Computed values

tetragonal MgF$_2$ (001) in P4$_2$/mnm, no. 136, rutile-type structure, 18.2 Å slab, relaxed in the 1×1 cell, cut between atomic planes 1.52 Å apart, with Mg and F outermost on both sides
functional: r2SCAN
remark: may be a surface state
ionisation potential (vacuum level minus highest occupied level): 8.14 eV